DFT results

gaseous CH2ClCH2Cl⁺, doublet, cation of: 1,2-dichloroethane by ωB97X-D3(BJ) => bond length between C and Cl 1.813 Å, bond length between C and H 1.089 Å, r(C-C) 1.515 Å